The C–Cu complex (C_{O}–Cu_{i}) in low quartz (silicon(IV) oxide) (charge 0, spin 1/2, about C1 symmetry, nucleus: Cu with 1 C at 1.82 Å and 1 O at 1.94 Å, part of the defect, 1.82 Å from the atom with the most spin) was studied in PBEsol on HSE06 geometries (remark: transition-metal guests' couplings missed their lab check; much of the isotropic part may be the PAW potential's error; the orbital term is left out, and may be large), where its ⁶³Cu isotropic hyperfine constant equals -160 MHz. Within HSE06, a Cu atom occupying a Ti lattice site (Cu_{Ti}) in rutile titanium(IV) oxide in P42/mnm (charge -1, spin 1, about D2h symmetry, nucleus: Cu with 6 O at 1.99 Å, part of the defect and with the most spin) (remark: transition-metal guests' couplings missed their lab check; much of the isotropic part may be the PAW potential's error; the orbital term is left out, and may be large) is found to have a ⁶³Cu isotropic hyperfine constant of -273 MHz. Cu on Zn's site next to a vacancy of Zn in wurtzite ZnO in P63mc (charge 0, spin 3/2, about C1 symmetry, nucleus: Cu with 4 O at 1.82 to 1.94 Å, part of the defect and with the most spin) was studied in r²SCAN on HSE06 geometries (remark: transition-metal guests' couplings missed their lab check; another electronic state than HSE06's; sensitive to the k-mesh; much of the isotropic part may be the PAW potential's error; rough, as it's sensitive to the k-mesh; the orbital term is left out, and may be large), where its ⁶³Cu isotropic hyperfine constant equals -125 MHz. Within PBEsol on HSE06 geometries, Cu on Hf's site in monoclinic HfO2 in P21/c (charge 0, spin 1/2, about C1 symmetry, nucleus: Cu with 4 O at 1.81 to 1.89 Å, part of the defect, 3.06 Å from the atom with the most spin) (remark: transition-metal guests' couplings missed their lab check; a lower, rearranged state exists) is found to have a ⁶³Cu isotropic hyperfine constant of 0.79 MHz and a ⁶³Cu anisotropic HFCC T with A∥ = A_iso + 2T of 2.26 MHz.